Simulation summary

crystal; system; method; remark; result
inward diffusion of O at the stepped Rh(211) surface; the most weakly bound atom of an adsorbed layer of 9.9 O atoms/nm² (7 per cell), with the others left on the surface, from its most stable site on the surface to that up to 2.15 Å deep; rev-vdW-DF2 + harmonic transition-state theory; "not checked against measurements; rough, as the saddle is mainly a motion of other atoms; the saddle leads to a state with another adatom moved"; "log₁₀ rate constant (s⁻¹) at 200 °C -1.5; log₁₀ rate constant (s⁻¹) at 300 °C 1.1; log₁₀ rate constant (s⁻¹) at 400 °C 2.9"
amorphous SnO2 network; reaction Sn-O + H2O → Sn-OH + H-O of one molecule with one Sn-O bond, at one 2.22 Å bond picked as typical, with the attacked Sn bonded to 7 O, and the leaving O to 3 Sn at angles of 113° and 139° to the bond; transition-state theory on r2SCAN+rVV10; "not checked against measurements; a learned potential made the glass; other bonds change too; may be several orders of magnitude too high; the search is unsure in glasses with a metal; the attacked bond doesn't fully break; no tunnelling or back reaction"; "log₁₀ k (k in s⁻¹, from the reactant complex, 25 °C) -10.0; log10 per-bond rate (s⁻¹, equilibrated with 1 bar of gas, 25 °C) -29.8"
inward hopping of Cl atoms at the NiAl(110) surface with Al/Ni termination; 1.4 Cl atoms/nm², from its most stable site on the surface to that 2.15 to 4.3 Å deep; RPBE + harmonic transition-state theory on rescaled rev-vdW-DF2 geometries and vibrations; "not checked against measurements; the saddle leads to a state with a displaced host atom"; "log₁₀ rate constant (s⁻¹) at 200 °C -59.5; log₁₀ rate constant (s⁻¹) at 300 °C -47.1; log₁₀ rate constant (s⁻¹) at 400 °C -38.3"
inward hopping of O atoms at the CoSi2(110) surface with Co/Si termination; 1.2 O atoms/nm², from its most stable site on the surface to that up to 2.15 Å deep; BEEF-vdW + harmonic transition-state theory on rescaled rev-vdW-DF2 geometries and vibrations; "not checked against measurements; a lower route may have been missed"; "log₁₀ rate constant (s⁻¹) at 200 °C -23.6; log₁₀ rate constant (s⁻¹) at 300 °C -17.2; log₁₀ rate constant (s⁻¹) at 400 °C -12.8"
organosilicate glass (SiCOH) with CH3/Si = 1/3 (Si30C10O55H30 model); reaction Si-CH3 + HBr → Si-Br + CH4 of one molecule with one Si-CH3 bond, at one 1.84 Å bond picked for a low transition state, with the attacked Si bonded to 3 O and 1 C, and the leaving C to 3 H and 1 Si at angles of 111°, 111° and 111° to the bond; transition-state theory on r2SCAN+rVV10; "not checked against measurements; the glass is a bond-switching model; may be several orders of magnitude too high; no tunnelling or back reaction"; "log₁₀ k (k in s⁻¹, from the reactant complex, 25 °C) -16.8; log10 per-bond rate (s⁻¹, equilibrated with 1 bar of gas, 25 °C) -18.1"
amorphous HfAl2O5 network; reaction Hf-O + H2 → Hf-H + H-O of one molecule with one Hf-O bond, at one 2 Å bond picked as typical, with the attacked Hf bonded to 7 O, and the leaving O to 1 Al and 2 Hf at angles of 103° and 121° to the bond; transition-state theory on r2SCAN+rVV10; "not checked against measurements; a learned potential made the glass; the search is unsure in glasses with a metal; includes the molecule's move from another atom, where it may react more easily; the attacked bond doesn't fully break; no tunnelling or back reaction"; "log₁₀ k (k in s⁻¹, from the reactant complex, 400 °C) 2.2; log₁₀ k (k in s⁻¹, from the reactant complex, 900 °C) 6.6"
outward diffusion of F at the Al-terminated θ-CuAl2(001) surface; the most weakly bound atom of an adsorbed layer of 9.6 F atoms/nm² (7 per cell), with the others left on the surface, from its most stable site 2.15 to 5 Å deep to that up to 2.15 Å deep; r2SCAN+rVV10 + harmonic transition-state theory on rescaled rev-vdW-DF2 geometries and vibrations; "not checked against measurements; the layer reconstructs the surface, and other reconstructions may be lower; a whole plane shifted sideways, so it may depend on the slab's size; the saddle leads to a state with a displaced host atom"; "log₁₀ rate constant (s⁻¹) at 200 °C 7.3; log₁₀ rate constant (s⁻¹) at 300 °C 8.2; log₁₀ rate constant (s⁻¹) at 400 °C 8.9"
migration of the N atom deeper into ScSi at its Sc-terminated (010) surface; axes c < a < b, the most weakly bound atom of an adsorbed layer of 10.3 N atoms/nm² (6 per cell), with the others left on the surface, from its most stable site on the surface to that up to 2.15 Å deep; BEEF-vdW + harmonic transition-state theory on rescaled rev-vdW-DF2 geometries and vibrations; not checked against measurements; "log₁₀ rate constant (s⁻¹) at 200 °C -4.2; log₁₀ rate constant (s⁻¹) at 300 °C -1.2; log₁₀ rate constant (s⁻¹) at 400 °C 0.9"
amorphous Zn2SiO4; reaction Si-O + NH3 → Si-NH2 + H-O of one molecule with one Si-O bond, at one 1.6 Å bond picked for a low transition state, with the attacked Si bonded to 4 O, and the leaving O to 1 Si and 1 Zn at an angle of 109° to the bond; transition-state theory on r2SCAN+rVV10; "not checked against measurements; a learned potential made the glass; other bonds change too; may be several orders of magnitude too high; the search is unsure in glasses with a metal; includes the molecule's move from another atom, where it may react more easily; leaves out any barrier to the bond's final parting; no tunnelling or back reaction"; log₁₀ k (k in s⁻¹, from the reactant complex, 25 °C) -4.7
amorphous hydrogenated silicon-rich nitride (SiN:H) with 13 atomic percent hydrogen (simulation cell Si52N56H16); reaction Si-Si + HCl → Si-Cl + H-Si of one molecule with one Si-Si bond, at one 2.43 Å bond picked for a low transition state, with the attacked Si bonded to 1 H, 2 N and 1 Si, and the leaving Si to 3 N and 1 Si at angles of 91°, 98° and 145° to the bond; transition-state theory on r2SCAN+rVV10; "not checked against measurements; the glass is a bond-switching model; may be several orders of magnitude too high; no tunnelling or back reaction"; "log₁₀ k (k in s⁻¹, from the reactant complex, 25 °C) -7.3; log10 per-bond rate (s⁻¹, equilibrated with 1 bar of gas, 25 °C) -7.7"
outward diffusion of C at the Si-terminated MnP-type RhSi(011) surface; axes b < a < c, 1.3 C atoms/nm², from its most stable site 2.15 to 4.3 Å deep to that up to 2.15 Å deep; r2SCAN+rVV10 + harmonic transition-state theory on rescaled rev-vdW-DF2 geometries and vibrations; "not checked against measurements; a whole plane shifted sideways, so it may depend on the slab's size"; "log₁₀ rate constant (s⁻¹) at 200 °C 0.4; log₁₀ rate constant (s⁻¹) at 300 °C 2.6; log₁₀ rate constant (s⁻¹) at 400 °C 4.2"
amorphous GeSe2 network; reaction Ge-Se + H2O → Ge-OH + H-Se of one molecule with one Ge-Se bond, at one 2.4 Å bond picked as typical, with the attacked Ge bonded to 4 Se, and the leaving Se to 2 Ge at an angle of 101° to the bond; transition-state theory on r2SCAN+rVV10; "not checked against measurements; a learned potential made the glass; may be several orders of magnitude too high; the highest of 2 saddles; no tunnelling or back reaction"; "log₁₀ k (k in s⁻¹, from the reactant complex, 25 °C) -12.3; log10 per-bond rate (s⁻¹, equilibrated with 1 bar of gas, 25 °C) -12.7"